compound	space group	case	functional	remark	result
aqueous half-reaction [MoO4]²⁻ + 2 H2O + H⁺ + e⁻ ⇌ [MoO(OH)5]²⁻	-	-	PBE0-D3(BJ)/SMD//B3LYP-D4 with no outer waters	the same calculation in ωB97M-V/SMD missed its lab check; the method's mean absolute error on like measurements is 0.38 V	standard electrode potential vs SHE -1.11 V
half-Heusler MgAuSn	F-43m, no. 216	r2SCAN structure	HSE06 + Boltzmann transport with a constant mean free path	the same calculation in r2SCAN missed its lab check	ordinary low-field Hall coefficient RH at 295 K (negative for electrons) 2.23 ×10⁻¹⁰ m³/C
polar orthorhombic (Pca21) Hf0.5Zr0.5O2 with Y on 6.25% of the cation sites and compensating vacancies on 1.56% of the O sites	-	(111) film at -2% biaxial strain, one quasi-random Hf15Zr15Y2O63 cell, uniform polarization reversal with the polar and spacer layers swapping roles	DFT (LDA)	not checked against measurements	ferroelectric switching barrier 39.6 meV per formula unit; energy difference between the reversed and initial states at fixed dopant positions 21.1 meV per formula unit; spontaneous polarization Ps (half the switched charge along c) 54.9 μC/cm2
entrance-channel complex of the gas-phase ZrF4 + CH3OH → Zr(CH3O)F3 + HF protolysis	-	singlet	ωB97X-D3(BJ)	-	H–F separation for the bond created by the reaction 2.53 Å; Mayer bond order (MBO) of the H–F bond created during the reaction 0.00
BCl3 adsorption on GaN(0001) covered by NH2 on 0.75 and NH3 on 0.25 of the top Ga atoms	-	coverage 0.95 per nm², intact	rev-vdW-DF2//r2SCAN+rVV10	not checked against measurements; the slab has an unscreened polarization field	adsorbate binding energy Eb (more negative = stronger binding) -0.86 eV
B2 SrCd	-	r2SCAN structure	r2SCAN+SOC	-	areal ballistic conductance for transport normal to the (001) plane 0.476 ×10¹⁵ S/m²; areal ballistic conductance for transport normal to the (110) plane 0.538 ×10¹⁵ S/m²; areal ballistic conductance for transport normal to the (111) plane 0.575 ×10¹⁵ S/m²
NH3(ads) → NH2(ads) + H(ads) on Mo(110) at a (CH3)3CN precoverage of 1.7 nm⁻²	-	1.75 nm² cell	rev-vdW-DF2	-	length of the breaking N-H bond in the transition state 1.33 Å; ν_imag of the transition state (magnitude, slab frozen) 1292 1/cm; net atomic Bader charges summed over the adsorbate in the transition state -0.33 e; ΔZPE‡ (forward) -0.18 eV
As–Tl pair (neutral atoms, isolated)	-	lowest electronic state found	scalar-relativistic r2SCAN	-	energy of the HOMO with the atoms 1.4 Å apart -6.21 eV; energy of the HOMO with the atoms 1.5 Å apart -6.06 eV; energy of the HOMO with the atoms 1.6 Å apart -5.92 eV; energy of the HOMO with the atoms 1.8 Å apart -5.64 eV; energy of the HOMO with the atoms 2 Å apart -5.37 eV; energy of the HOMO with the atoms 2.2 Å apart -5.02 eV
polar orthorhombic (Pca21) Hf0.5Zr0.5O2 with Cr on 6.25% of the cation sites and compensating vacancies on 1.56% of the O sites	-	stress-free, one quasi-random Hf15Zr15Cr2O63 cell, single domain, axis 1 the long one and 3 along the polarization as counted from fluorite	DFT-HSE06	not checked against measurements	elastic modulus C11 325 GPa; elastic modulus C22 396 GPa; elastic modulus C33 378 GPa; elastic modulus C23 127 GPa; elastic modulus C13 90 GPa; elastic modulus C12 130 GPa
m-phase ZrO2 (P21/c) containing strontium at 3.12% and tantalum at 6.25% of all cations	-	stress-free, one quasi-random Zr29Ta2SrO64 cell	r2SCAN+rVV10	not checked against measurements	Hill-averaged bulk modulus 163 GPa; polycrystalline shear modulus in the Hill approximation 92 GPa
amorphous SiO2 with a methylated surface, used as a model of SiOCH, having 2.8 Si-CH3 and 1.4 OH per square nanometer	-	bis(cyclopentadienyl)cobalt adsorbed, 1.45 nm² cell	r2SCAN+rVV10	one patch of a glass that a learned potential made; the slab may have a lower form	change in the cell's dipole moment on adsorption (positive if its positive end points outward) 0.07 e Å; zero-point energy correction to the adsorption energy 0.06 eV; ΔS_ads^harm at 250 °C, 1 bar -174 J/(mol K)
MgCo6Ge6	P6/mmm	r2SCAN structure	r2SCAN + Boltzmann transport with a constant relaxation time	this method missed its lab check on Hall coefficients for a constant mean free path; so anisotropic that a polycrystal's value can lie far from the mean	low-field Hall coefficient R0 for H ∥ a at T = 295 K 1.71 ×10⁻¹⁰ m³/C; 295 K low-field ordinary Hall coefficient (B along c, electrons negative, holes positive) -11.2 ×10⁻¹⁰ m³/C; ordinary Hall coefficient R0 in the weak-field limit at 295 K, averaged over directions (negative for electron-like carriers) -2.58 ×10⁻¹⁰ m³/C
4H-SiC	P6_3mc, no. 186	complex of boron at the silicon position and an interstitial hydrogen atom (B_Si–H_i), 4H polytype, charge -1, spin 1/2, on the hexagonal site of Si, about C3v symmetry, nucleus: Si with 4 C at 1.87 to 1.91 Å, 2.55 Å from the atom with the most spin, mean of 3 alike	DD-PBE0 on HSE06 geometries	-	Voronoi spin population of the atom 0.049 electrons
W(110) (clean surface)	-	bis(ethylbenzene)molybdenum adsorbed on a full inhibitor layer of butanethiol (bound by BuSH → C4H9* + S* + ½ H2; 2.7 per nm²), 1.48 nm² cell	transition-state theory on optB88-vdW//r2SCAN+rVV10	not checked against measurements; a structure isn't fully relaxed; with estimated vibrations	Arrhenius activation energy for molecular desorption (250 °C) 1.04 eV; log10 of the rate coefficient for molecular desorption in s⁻¹ at 150 °C 6.0; log10 of the rate coefficient for molecular desorption in s⁻¹ at 250 °C 8.4; log10 of the rate coefficient for molecular desorption in s⁻¹ at 350 °C 10.0
near-interfacial V_O defect with one S atom added, a-Al2O3 on a-InGaZnO4	-	1.5 Å into the amorphous InGaZnO4 from interface 1	TASK	one site in one model; shallow levels aren't counted	stable charge state q at EF = EV (amorphous InGaZnO4) 2 e; defect charge state with the Fermi level at the conduction band edge of amorphous InGaZnO4 0.00 e
clean (001) face of TiSi2 in the C54 structure	-	C atom (bonded to 3 H and N; one of 2 alike) of intact adsorbed SiMe3(NMe2), coverage 0.64 per nm²	r2SCAN ΔSCF on r2SCAN+rVV10 geometries	not checked against measurements; the thin slab distorts; the surface is metastable, as it has a lower form; a bond of the surface opens	C 1s core-level shift vs. C bound to 3 H and N in gas-phase DMATMS after adding the work function of the adsorbate-free surface -1.13 eV; initial-state component of the C 1s chemical shift with respect to C with one N and 3 H neighbours in N,N-dimethyltrimethylsilylamine vapour, after addition of the pre-adsorption surface work function 0.89 eV; C 1s XPS shift, final-state part (ref. C bonded to 3 H and 1 N in SiMe3(NMe2) gas, Φ of adsorbate-free surface added) -2.02 eV
a 4-atom Pt cluster on Ru(0001), with a quarter layer of O in hcp hollows (2×2)	-	unreacted with the surface	RPBE	the same calculation in r2SCAN+rVV10 missed its lab check; a larger cell may hold a lower, longer shape; rests on an intact structure that is metastable against reacting with the surface	energy of the heaped or upright form less the flat-lying form 0.52 eV
Ge(111), with one H on each top Ge atom	-	reaction Ge-H* + Hf(NMe2)4 → Ge-Hf(NMe2)3* + HNMe2 (ligand exchange on a hydrogen-ended surface), 1.25 nm² cell	ωB97M-V//r2SCAN+rVV10	not checked against measurements	reactant adsorption energy (negative if bound) -0.73 eV; reaction energy from separated reactants to separated products -0.50 eV; energy of the adsorbed products relative to the separated reactants, before desorption -0.90 eV; energy required to desorb the gaseous product 0.40 eV
SiHCH2CHCH2 on the Si-terminated (111) surface of NiSi2	-	-	rev-vdW-DF2	-	closest C(ads)–Si(surf) contact 1.97 Å; closest Si(ads)–Ni(surf) contact 2.38 Å; shortest adsorbate-surface Si-Si bond length 2.40 Å; r_max(C–C), adsorbate-internal bonds 1.57 Å; internal C-Si bond length of the adsorbate 1.90 Å; internal Si-H bond length of the adsorbate 1.50 Å
gaseous SnH2Ph⁺	-	singlet, cation of: dihydrido(phenyl)tin	ωB97X-D3(BJ)	-	charge on the Sn atom from Hirshfeld population analysis (HPA) 0.82 e; Hirshfeld partial charge of each terminal H ligand at the Sn center -0.01 e; Hirshfeld charge on the phenyl ligand 0.21 e
dimerized Si(100)-(2×1) with one terminal Si-F bond per dimer atom	-	etch step (*Si)2(*SiF)SiF + NH3(g) → (*Si)2(*SiF)Si(NH2) + HF(g) (NH3 replacing F), 1.18 nm² cell	HSE06-D3(BJ)//r2SCAN+rVV10	r2SCAN+rVV10 missed its lab check on barriers	ΔE‡ relative to the adsorbed reactants 0.69 eV; barrier height relative to the separated reactants 0.16 eV; reverse activation energy from an intermediate 0.49 eV; overall reaction barrier, taken as the greatest climb from any state to a later one on the energy profile including desorption 0.98 eV
isolated Co adatom at the A step of stepped Al(111) (square microfacet)	-	-	transition-state theory on RPBE with r2SCAN+rVV10's prefactor	the same calculation in r2SCAN+rVV10 missed its lab check on barriers; the adatom is metastable, as it's lower once it enters or rearranges the surface; the prefactor is assumed, and may be tenfold off	frequency per pathway of exchange descent at the step edge at 25 °C 1e+09 s⁻¹; frequency per pathway of exchange descent at the step edge at 100 °C 5.3e+09 s⁻¹; frequency per pathway of exchange descent at the step edge at 250 °C 3.4e+10 s⁻¹; frequency per pathway of exchange descent at the step edge at 400 °C 9.5e+10 s⁻¹
gas-phase dissociative ionization e⁻ + MoOCl(NEt2) → MoOCl⁺ + NEt2 + 2 e⁻	-	-	ωB97M-V//ωB97X-D3(BJ)	not checked against measurements; a ground state's spin is unsure	thermochemical reaction threshold ΔE(0 K) 11.59 eV
Σ43 (335)[1-10] symmetric tilt grain boundary in fcc Au	-	-	LAK + Landauer transport	the same calculation in r2SCAN missed its lab check; a lower structure may exist	areal resistance 0.184 fΩ m²; mean reflection coefficient for electrons 13.6 %; area-normalised Landauer conductance, G/A 0.7423 ×10¹⁵ S/m²